DFT results

formula & space group & functional & remark & highest-frequency Γ mode without LO–TO splitting [cm-1] \\
\hline
Zr2PdN & R-3m, rhombohedral & DFT-PBEsol & without LO-TO splitting & 522 \\